First-principles data

1. Li4BiSc3S8 in R-3m: HSE06 calculated band gap with SOC 2.31 eV
2. Al$_{3}$Ca$_{2}$Cu$_{7}$ in No. 10: r2SCAN calculated bandgap energy 0.00 eV
3. AlBa$_{2}$O$_{6}$Ru in No. 225, 99Ru Mössbauer spectrum: r2SCAN isomeric shift of ruthenium referred to Ru metal -0.07 mm/s, ruthenium nuclear quadrupole coupling e²Qq 0.01 mm/s, main component V$_{zz}$ of the EFG tensor at Ru 0.147 ×10²¹ V/m², quadrupole asymmetry parameter for ruthenium 0.00
4. BaIn$_{2}$Pt in No. 63: r2SCAN CIE 1976 lightness 77, redness (a*) 2, b* coordinate in CIELAB colour space 2, chroma C* 3
5. Y6ZnSe5 in C2/m: r2SCAN main component V$_{zz}$ of the EFG tensor at Zn 0.61 ×10²¹ V/m², quadrupole asymmetry parameter for zinc 0.33, Zn quadrupolar coupling constant C$_{Q}$ (absolute value) 1.79 MHz, highest nuclear quadrupole resonance frequency of zinc 0.527 MHz
6. Ga$_{6}$Sc$_{2}$Zr in No. 191: r2SCAN interband part of Im ε(ω) at a photon energy of 0.5 eV 32, interband part of Im ε(ω) at a photon energy of 0.75 eV 36, interband part of Im ε(ω) at a photon energy of 1 eV 30, interband part of Im ε(ω) at a photon energy of 1.25 eV 25, interband part of Im ε(ω) at a photon energy of 1.5 eV 23, interband part of Im ε(ω) at a photon energy of 2 eV 20
7. Ba2Zn2In in C2/m: r2SCAN DOS at E$_{F}$ 0.75 per eV per atom
8. KAg3Po2 in C2/m: r²SCAN+rVV10 Ag–Ag nearest-neighbor distance 2.81 Å, nearest-neighbour bond length d(Ag–Po) 2.84 Å, nearest-neighbour bond length d(K–Po) 3.61 Å
9. CaCuF$_{6}$Mg in No. 15: r²SCAN+U Cu quadrupolar coupling constant C$_{Q}$ (absolute value) 161 MHz, highest nuclear quadrupole resonance frequency of copper 80.7 MHz, main component V$_{zz}$ of the EFG tensor at Mg -0.62 ×10²¹ V/m², quadrupole asymmetry parameter for magnesium 0.59, Mg quadrupolar coupling constant C$_{Q}$ (absolute value) 3.01 MHz, highest nuclear quadrupole resonance frequency of magnesium 0.851 MHz
10. KSb(NO3)F3 in Pbca: r2SCAN nearest-neighbour bond length d(N–O) 1.24 Å, nearest-neighbour bond length d(Sb–F) 1.95 Å, nearest-neighbour bond length d(K–F) 2.70 Å
11. In$_{2}$O$_{6}$Sr$_{3}$ in No. 139: r2SCAN electron DOS effective mass 0.36 m_e, N$_{C}$ (300 K) 5.5e+18 cm^-3, energy difference between the first and second conduction bands 1.95 eV, m$_{h}$* 0.93 m_e, hole density-of-states effective mass 2.0 m_e, valence band effective density of states N$_{v}$ at 300 K 7.2e+19 cm^-3
12. AsBa$_{2}$GaSb in No. 11: r²SCAN+rVV10 ħω_p (intraband, unscreened) 2.29 eV, minimum unscreened plasma energy over polarizations 0.70 eV, lowest bulk plasmon energy 10.98 eV, solar energy absorption of an opaque layer 66 %, luminous transmittance T$_{lum}$ for a 10 nm thin film 50 %, spectral width of the indefinite-permittivity range 0.37 eV
13. Ca$_{2}$In$_{5}$Zn in No. 139: r2SCAN Ca 3d contribution to N(E$_{F}$) in states per eV per Ca atom 0.48, Zn 3d contribution to N(E$_{F}$) in states per eV per Zn atom 0.008, In 5s contribution to N(E$_{F}$) in states per eV per In atom 0.066, In 5p contribution to N(E$_{F}$) in states per eV per In atom 0.36
14. IrLaSi in No. 129: r2SCAN mean Bader charge on lanthanum atoms 1.27 e, mean Bader charge on iridium atoms -1.45 e, mean Bader charge on silicon atoms 0.18 e
15. C$_{24}$H$_{28}$B$_{2}$N$_{16}$O$_{2}$Sr in No. 2: r²SCAN+rVV10 enthalpy of formation -0.23 eV atom⁻¹
16. Au$_{2}$In$_{4}$Yb in No. 11: r2SCAN Yb 5d contribution to N(E$_{F}$) in states per eV per Yb atom 0.31, Yb 4f contribution to N(E$_{F}$) in states per eV per Yb atom 0.86, Au 5d contribution to N(E$_{F}$) in states per eV per Au atom 0.059, In 5s contribution to N(E$_{F}$) in states per eV per In atom 0.074, In 5p contribution to N(E$_{F}$) in states per eV per In atom 0.25
17. AsH$_{2}$PuRu in No. 63: r2SCAN enthalpy of formation -0.63 eV atom⁻¹
18. CuNiVZn in No. 99: r²SCAN + spin-orbit coupling local orbital moment on V for spin quantisation along the c axis -0.014 Bohr magnetons, V orbital moment for magnetization along the a axis -0.008 Bohr magnetons
19. Ag5CuF8 in R3m: r2SCAN d ln M/d ln V 0.08, hydrostatic bulk modulus 54.1 GPa
20. KLi$_{2}$S$_{4}$Sb in No. 121: r2SCAN enthalpy of formation -1.03 eV atom⁻¹
21. C13H12ClNO2 in P-1: r²SCAN+rVV10 m$_{e}$* at 6° from a 3.6 m_e, m$_{e}$* at 9° from the (010) plane normal 7.7 m_e
22. RbNa2(CO3)2 in C2/m: r2SCAN nearest-neighbour bond length d(C–O) 1.27 Å, nearest-neighbour bond length d(Na–O) 2.24 Å, nearest-neighbour bond length d(Rb–O) 3.14 Å
23. Ca2TiTaN4 in P2/m: r2SCAN luminous transmittance T$_{lum}$ for a 10 nm thin film 65 %, spectral width of the indefinite-permittivity range 0.00 eV, mean ε2 over 800–2500 nm (interband only, no Drude term) 0.42
24. In15GaBi4 in P4/mmm: r²SCAN+rVV10 enthalpy of formation 0.04 eV atom⁻¹